Simulation summary

DFT (r2SCAN) run on Sr4Al6O12Te [I-43m, cubic] finished: volume per atom = 18.0 Å^3/atom
r2SCAN+rVV10 run on LiBa2AgTe4 [P-4m2, tetragonal] finished: volume per atom = 31.4 Å^3/atom
DFT (r2SCAN) run on BaSr2Br5Cl [Pm, monoclinic] finished: volume per atom = 30.6 Å^3/atom
DFT (r2SCAN) run on Ti3ZnO [Pm-3m, cubic] finished: volume per atom = 13.7 Å^3/atom